First-principles data

At the r2SCAN level, a CrCoB(101) slab (Pnma) shows a surface energy per unit area of 2.85 J m⁻². At the r2SCAN level, a LiPa₂TaO₈(101) slab (P-42m) shows a surface energy per unit area of 0.89 J m⁻². According to r2SCAN+rVV10, a NbTe₂I₂(001) slab (C2/m) has a surface energy per unit area of 0.13 J m⁻². According to r2SCAN, a PtGaGe(211) slab (F-43m) has a surface energy per unit area of 1.17 J m⁻². At the r2SCAN level, a Lu₂Mo₃O₁₂(010) slab (C2/c) shows a surface energy per unit area of 0.45 J m⁻². According to r2SCAN, the (100) surface of GaAl2N3 (Imm2) has a surface energy per unit area of 2.36 J m⁻². According to r2SCAN, a (310) slab of thorite (ThSiO₄) has a surface energy per unit area of 1.12 J m⁻². According to r2SCAN, a ThMo₂O₈(001) slab (P2₁2₁2₁) has a surface energy per unit area of 0.43 J m⁻².